## wurtzite cadmium(II) sulfide, Er on the Cd site
HSE06 results
d_min(Er–S), q = +1: 2.59 Å
displacement of Er from the lattice site in charge state +1: 0.06 Å

## tetragonal elemental tantalum (space group P4_2/mnm), diffusion of interstitial B, in the slowest direction, along [001]
RPBE + harmonic transition-state theory on rescaled r2SCAN geometries and vibrations results
remark: the same calculation in r2SCAN missed its lab check on diffusivities
common logarithm of the diffusion constant in m² s⁻¹ at 100 °C: -19.7
common logarithm of the diffusion constant in m² s⁻¹ at 400 °C: -13.7
common logarithm of the diffusion constant in m² s⁻¹ at 800 °C: -10.9
activation energy for diffusion from the Arrhenius slope at 400 °C: 1.00 eV
common logarithm of the diffusion frequency factor D₀ in m²/s at 400 °C: -6.2